[LDA] Rb2GeBr3Cl2I [P1] (remark: doubtful: it includes the strain energy of another functional's geometry): total energy minus that of the Cm configuration in which 60% of pairs are unlike = -8.170 meV/atom